DFT results

[DD-PBE0 on HSE06 geometries] rutile SnO2 (P42/mnm), Zn on Sn's site, charge -1, spin 1/2, about Cs symmetry, nucleus: Sn with 6 O at 2.00 to 2.13 Å, 2.13 Å from the atom with the most spin (remark: the isotropic part lacks core polarization): isotropic ¹¹⁹Sn hyperfine coupling constant A_iso = 143 MHz, ¹¹⁹Sn dipolar hyperfine coupling T (A∥ = a_iso + 2T) = 5.48 MHz
[LDA] bilayer of WSiGeN4 (N-Ge-N-W-N-Si-N from the bottom) on WSiGeN4 (N-Si-N-W-N-Ge-N from the bottom) sliding from AbBcBbA BaAcAaB to AbBcBbA CbBaBbC stacking, bottom-up stacking notation, uppercase anions (remark: not checked against measurements; the LDA lacks long-range dispersion): interlayer binding energy (in AbBcBbA BaAcAaB stacking) = 12.57 meV/Å²
[harmonic transition-state theory on RPBE//rev-vdW-DF2] dissociation of adsorbed CH3NCCH to adsorbed CH3N and CHC on Sc/Si-terminated ScSi(010) (c < a < b setting): log₁₀ of the forward rate constant k_f (s⁻¹) at 200 °C = -1.9, log₁₀ of the forward rate constant k_f (s⁻¹) at 300 °C = 0.7, log₁₀ of the forward rate constant k_f (s⁻¹) at 400 °C = 2.6, log10(k_rev/s⁻¹) at 300 °C, per site at unit coverages = 7.7
[r2SCAN ΔSCF] non-crystalline In–Ga–Zn oxide with [In]:[Ga]:[Zn] = 2:3:1, In atom (with a share of the trapped electrons; neighbours O at 2.13, 2.15, 2.18 and 2.20 Å; nearest metal In at 2.77 Å; 2.04 Å from the defect) at an O vacancy with one H 2.6 Å away (charge -1; as H on metal; the missing O was bonded to 3 In; the metals nearest to the vacant site are In at 1.5 Å, In at 2.0 Å, In at 2.3 Å, Ga at 3.1 Å and Zn at 3.2 Å) (remark: not checked against measurements; a learned potential made the glass; metals trap two of the electrons, and in HSE06 such forms are almost never as stable as charge +1; without the cell's charged background, about 0.2 eV higher per unit of positive charge): ΔBE(In 3d) relative to the In mean in the defect-free film = -0.47 eV
[HSE06 on r2SCAN geometries] non-crystalline In–Ga–Zn oxide with [In]:[Ga]:[Zn] = 3:2:1, O atom (bonded to 1 In, 1 Ga and 1 Zn; 3.23 Å from the defect) at an O vacancy (charge 0; the missing O was bonded to 2 In and 2 Ga; nearest metals Ga at 1.7 Å, Ga at 1.8 Å, In at 2.0 Å, In at 2.4 Å and In at 3.5 Å) (remark: such values missed their lab check; a learned potential made the glass; includes a lasting rearrangement of the glass): nuclear quadrupole coupling constant C_Q of ¹⁷O = 4.87 MHz
[harmonic transition-state theory on r2SCAN+rVV10//rev-vdW-DF2] step CH3CH2I* → C2H5* + I* on TMM-precovered Ru(0001) (2.9 TMM/nm²), 1.02 nm² cell, tmm: trimethylenemethane (remark: the same calculation in rev-vdW-DF2 missed its lab check on clean surfaces' barriers): log₁₀ of the forward rate constant k_f (s⁻¹) at 200 °C = 4.7, log₁₀ of the forward rate constant k_f (s⁻¹) at 300 °C = 5.9, log₁₀ of the forward rate constant k_f (s⁻¹) at 400 °C = 6.8, log10(k_rev/s⁻¹) at 300 °C, per site at unit coverages = -10.7, log10 of the reactive sticking coefficient at 300 °C, neglecting site blocking by the layer = -7.1
[RPBE//rev-vdW-DF2] reaction Ni(dmap)2* → Ni(CH3N(CH3)CH2C(CH3)O)(dmap)* + H* on Al/Ni-terminated NiAl(110) precovered with 4.9 Al(CH3) per nm², 1.64 nm² cell, dmap: 1-dimethylamino-2-propoxide (remark: close to its periodic image, so may depend on the cell's size; the barrier may be too high, as the path starts above the reactants' lowest state; the top lies below the separated reactants or products): E_TS − E(separately adsorbed products) = -1.08 eV
[PBEsol on HSE06 geometries] Si-I, Cr_i–Ga_Si center, charge +1, spin 2, about Cs symmetry, nucleus: Cr with 1 Ga at 2.46 Å and 9 Si at 2.52 to 2.82 Å, part of the defect and with the most spin (remark: transition-metal guests' couplings missed their lab check; the orbital term is left out, and may be large): Fermi contact hyperfine coupling of ⁵³Cr = 14.2 MHz, chromium-53 anisotropic hyperfine coupling T (A∥ = a_iso + 2T) = -2.31 MHz
[HSE06] C (Fd-3m, No. 227), N_C–N_C center, charge +1, spin 1/2, about D3d symmetry, nucleus: C with 4 C at 1.53 to 1.54 Å, 3.74 Å from the atom with the most spin, mean of 6 alike: ¹³C hyperfine tensor eigenvalue with the smallest absolute value = 3.31 MHz, intermediate-magnitude principal value of the ¹³C hyperfine tensor = 3.41 MHz, principal ¹³C hyperfine coupling constant of largest magnitude = 5.40 MHz, core-polarization correction to the ¹³C Fermi-contact hyperfine coupling = -0.41 MHz
[PBE0-D4//rev-vdW-DF2] solid Ni(tmeda)(acac)2, molecular crystal, space group Pc, 2 formula units per primitive cell (remark: the same calculation in rev-vdW-DF2 missed its lab check on differences between like compounds; melting and decomposition are ignored; this method overstates metal-organics' vapor pressures, on average over tenfold): log10 vapour pressure (Pa) at 25 °C = 1.0, log10 vapour pressure (Pa) at 50 °C = 2.4, log10 vapour pressure (Pa) at 100 °C = 4.5, log10 vapour pressure (Pa) at 150 °C = 6.1, subl. temp. (VP = 1 mmHg) = 318 K
[r2SCAN] amorphous gallium-zinc oxide (1:2 Ga:Zn), Zn atom (bonded to 4 O at 1.95 to 2.00 Å), defect-free, melt-quenched sample 6 (remark: such values missed their lab check; a learned potential made the glass; the sign means little, as η is near 1): ⁶⁷Zn NMR quadrupolar coupling parameter C_Q = -17.2 MHz, electric field gradient asymmetry parameter = 0.92
[r2SCAN] amorphous indium-zinc oxide (1:2 In:Zn), Zn atom (bonded to 4 O; 3.04 Å from the defect) at an O vacancy holding two H (charge 0; as two H on metals; the missing O was bonded to 2 In and 2 Zn; nearest metals In at 2.1 Å, Zn at 2.2 Å, Zn at 2.4 Å, In at 2.8 Å and Zn at 3.0 Å) (remark: not checked against measurements; a learned potential made the glass; includes a lasting rearrangement of the glass; with the core hole its sign may differ): initial-state ΔBE(Zn 1s) vs. the Zn mean in the defect-free film = 0.29 eV, initial-state Zn 1s core-level shift (CLS) from the same atom's binding energy in the pristine structure = 0.50 eV
[harmonic transition-state theory on optB88-vdW//rev-vdW-DF2] reaction CpH* → (Cp)* + H* on Al/Cu-terminated θ-CuAl2(101) (remark: the same calculation in rev-vdW-DF2 missed its lab check on barriers): log₁₀ of the forward rate constant k_f (s⁻¹) at 200 °C = 9.9, log₁₀ of the forward rate constant k_f (s⁻¹) at 300 °C = 10.7, log₁₀ of the forward rate constant k_f (s⁻¹) at 400 °C = 11.3, log10(k_rev/s⁻¹) at 300 °C, per site at unit coverages = 5.3, log10 of the reactive sticking coefficient at 300 °C = -1.6
[PBEsol] 3-atom In cluster on TiN(111) capped by 1 ML F occupying the N sites of the following layer, non-reacted adsorption configuration (remark: the same calculation in r2SCAN+rVV10 missed its lab check; a larger cell may hold a lower, longer shape; an idealized termination): total energy difference, heaped or upright configuration minus flat-lying configuration = -0.02 eV
[rev-vdW-DF2] the reaction HfCpCl2* → HfCl2* + (Cp)* on Si-terminated HfSi(210) (axes b < c < a) (remark: DFT didn't follow the whole path): length of the breaking Hf-C bond in the transition state = 3.26 Å, abs(ν_imag) at the TS, rigid slab = 79 1/cm, net QTAIM charge on the adsorbate in the transition state = -0.49 e, zero-point vibrational energy correction to the forward reaction barrier = -0.07 eV
[r2SCAN+rVV10] monoclinic HfO2 (-111) surface after fluorination (18.3 × 10¹⁴ F atoms/cm²), C atom (in CH4, which has no bond to the surface; bonded to 4 H) of reacted AlHMe2 (split into CH3Al (on F) and CH4 (with no bond to the surface)), adsorbate coverage of 0.76 per nm² (remark: the surface is metastable, as it has a lower form; other products may be lower): interatomic distance between bonded C and H atoms = 1.09 Å, height z (z = 0 at the top heavy atom of the adsorbate-free surface) = 1.7 Å
[optB88-vdW//rev-vdW-DF2] CF3C(O)CCOH* → CF3C(O)CCO* + H* on Rh(100) (remark: not checked against measurements): reaction energy with each species adsorbed separately = 0.07 eV
[PBEsol on r2SCAN geometries] IrO2 (P42/mnm, No. 136), vacancy-assisted sodium migration, substituting for Ir, as a complex with a vacant Ir site (remark: the same calculation in r2SCAN missed its lab check; a structure wasn't relaxed in its final electronic state; a saddle isn't fully relaxed): E_a for diffusion at constant c_v = 3.90 eV
[r2SCAN] amorphous indium-zinc oxide (1:3 In:Zn), In atom (bonded to 6 O; 2.76 Å from the defect) at interstitial H (charge +1; as a hydroxyl; nearest metals Zn at 2.3 Å, Zn at 2.5 Å, In at 2.8 Å, In at 2.8 Å and In at 3.0 Å) (remark: such values missed their lab check, which had only other elements; a learned potential made the glass; includes a lasting rearrangement of the glass): quadrupole coupling constant C_Q of ¹¹⁵In = 30 MHz, electric field gradient asymmetry parameter = 0.47
[HSE06] alpha-quartz SiO2 (P3221), Hf on Si's site next to S on O's site, charge +3, spin 1/2, about C1 symmetry, nucleus: Hf with 6 O at 1.89 to 2.56 Å, part of the defect, 3.84 Å from the atom with the most spin: net spin within the atom's Voronoi cell = 0.002 electrons, d-projected spin magnetization within the atom's PAW sphere = 0.002 electrons
[r2SCAN+rVV10] free-standing (100) slab of polar orthorhombic (Pca21) HfO2 with 6 cation layers, c-axis polarization, clean 1×2 cell, 1 substitutional Ca on Hf and 1 O vacancy per 51 Å² cell, dopants at mid-thickness (remark: not checked against measurements; the doped film is only metastable): dopant-induced mean bond-vector change of cation layer 1 (counted from each surface and averaged over both faces) = 0.24 Å, dopant-induced mean bond-vector change of cation layer 2 (counted from each surface and averaged over both faces) = 0.28 Å, dopant-induced mean bond-vector change of cation layer 3 (counted from each surface and averaged over both faces) = 0.28 Å
[harmonic transition-state theory on RPBE//rev-vdW-DF2] CH3C(CH2)OH* → CH3C(CH)OH* + H* on Ir(100): log₁₀ of the forward rate constant k_f (s⁻¹) at 200 °C = 9.6, log₁₀ of the forward rate constant k_f (s⁻¹) at 300 °C = 10.2, log₁₀ of the forward rate constant k_f (s⁻¹) at 400 °C = 10.6, log10(k_rev/s⁻¹) at 300 °C, per site at unit coverages = 7.3, log10 of the reactive sticking coefficient at 300 °C = -3.1
[LAK on r2SCAN geometries] 4H-SiC (P63mc) with S on 6.25% of the Si sites (3.0×10²¹ cm⁻³), periodic array of neutral dopants, site beside 4 C (quasi-cubic), at the undoped r2SCAN lattice, site symmetry m, no spin-orbit coupling (remark: not checked against measurements): dopant-induced shift of the lowest CBM sublevel = -0.302 eV, fraction of conduction-band-edge spectral weight in the lowest of the split levels = 23 %, conduction band edge shift ΔE_c on doping (second-lowest split level) = -0.140 eV, spectral weight of the second-lowest CBM-derived level = 19 %, energy change from undoped to doped crystal for the third-lowest sublevel of the conduction band minimum = -0.085 eV, spectral weight of the third-lowest component of the split conduction band edge = 24 %
[harmonic transition-state theory on RPBE//rev-vdW-DF2] (CH3)3CNH2* → CH3C(CH2)(CH3)NH2* + H* on Mo(110) precovered with 1.7 C6H6/nm², in-plane cell area 1.75 nm² (remark: any barrier to entering the layer is left out; may be too fast, as any rise to the separated fragments isn't counted): log10 of the reactive sticking coefficient at 300 °C, neglecting site blocking by the layer = -12.6